calcium-ferrite-type CaGa$_2$O$_4$, (001)-oriented surface
functional: r²SCAN
surface energy: 1.31 J/m2

NiCuAl$_4$ (P4/mmm), (211)-oriented surface, NSP calculation
functional: r²SCAN
surface energy: 1.47 J/m2

Li$_2$MgCrRe$_2$B$_6$P$_{12}$ (Cm), (010)-oriented surface, NSP calculation
functional: r²SCAN
surface energy: 2.07 J/m2

BaW$_6$Br$_3$Cl$_{11}$ (R3), (01$\bar{1}$5)-oriented surface
functional: r²SCAN
surface energy: 0.21 J/m2